Simulation summary

| compound | system | method | result |
|---|---|---|---|
| water-solvated Y(OH)F(H2O)-OY(OH)2(H2O) | before any attack on the bond shown by the dash | ωB97M-V/SMD//B3LYP-D4 | bond order (Wiberg) of the Y–O linkage to the departing fragment 0.48; IAO partial charge of the central Y 1.62 e; IAO charge on the leaving O -0.84 e; HOMO energy level (E_HOMO) -10.507 eV; energy of the lowest unoccupied molecular orbital (which may be diffuse) 0.458 eV |
| transition state for anionic OH⁻ cleavage of the Y-O bond in the Y2O3 model cluster YCl2(H2O)-OY(OH)2(H2O), in aqueous solution | 3 further explicit waters, etchant at 1 mol/L, hydrolysis; at this point: Y-O breaks | ωB97M-V/SMD//B3LYP-D4 | bond order (Wiberg) of the Y–O linkage to the departing fragment 0.08 |